{"formula": "LaAu₅Ga₃", "sg": "#63", "xc": "DFT (r2SCAN)", "absorption of a small sphere in water (400 to 700 nm) [μm²/μm³]": 17, "absorption of a small sphere in water (700 to 1350 nm) [μm²/μm³]": 3.9}
{"formula": "Pd₆AuGa₂", "sg": "#69", "xc": "DFT (r2SCAN)", "absorption of a small sphere in water (400 to 700 nm) [μm²/μm³]": 22, "absorption of a small sphere in water (700 to 1350 nm) [μm²/μm³]": 5.1}
{"formula": "Pd7GeP2", "sg": "I4/mmm", "xc": "DFT (r2SCAN)", "absorption of a small sphere in water (400 to 700 nm) [μm²/μm³]": 19, "absorption of a small sphere in water (700 to 1350 nm) [μm²/μm³]": 4.6}
{"formula": "YAlGe", "sg": "I4/mmm", "xc": "DFT (r2SCAN)", "absorption of a small sphere in water (400 to 700 nm) [μm²/μm³]": 12, "absorption of a small sphere in water (700 to 1350 nm) [μm²/μm³]": 4.9}